Computed values

Within GGA-PBEsol, Si substituting for B in RaB2PbO6 (R-3) (1 in 8) is found to have a net spin moment of the cell of 1 μB and a largest spin moment on one atom of 0.150 μB.
The Mg_W defect in scheelite-type BaO4W (25% Mg) was studied in r²SCAN, where its net spin moment of the cell equals 4 μB and its largest spin moment on one atom equals 0.864 μB.